Compound; Symmetry; Method; Volume [Å³ per atom]
Cs2CuScBr6; Fm-3m; r2SCAN+rVV10; 30.1